Computed values

When ordered GaP$_{0.25}$Sb$_{0.75}$ (space group R3m, #160) is calculated with r2SCAN, the D$_{calc}$ is 5.261 g/cm^3, the mean NN distance is 2.540 angstrom, the unit-cell edge length a is 4.224 angstrom, the unit cell dimension c is 41.39 angstrom and the mean bond length between the Sb site and its 4 nearest neighbours is 2.622 angstrom.
We ran PBEsol on SrSnTe2 (space group R-3m) and found that its lowest ω$_{opt}$(Γ) (< 0 if imaginary) is 64.85 cm^-1.